Computed values

amorphous HfO2 with 6.7 OH per nm², then modified (OH replaced by Cl: 5.0 per nm²), recoil ejection of Cl from the surface, kick along the outward normal to the Cl atom, which has 3 Cl-Hf bonds to the surface and lies 2.01 Å below the highest atom, 1.19 nm² cell at 0 K; PBEsol on r²SCAN geometries (remark: not checked against measurements; a learned potential made the glass); frozen-atom removal energy (to take neutral Cl far away with every atom frozen) 5.76 eV
I-substituted H:Si(100)-(2×1) (3.4 I/nm² replacing H, originally one H per dimer atom), recoil ejection of SiI from the surface, T = 0 K, supercell area 1.18 nm², outward normal recoil of the whole SiI species, with its Si atom 2.27 Å deeper than the topmost atom and 3 Si–Si bonds to the surface; HSE06 on r²SCAN geometries (remark: the same calculation in r2SCAN missed its lab check on differences between elements' cohesive energies); frozen-atom removal energy (to take neutral SiI far away with every atom frozen) 6.48 eV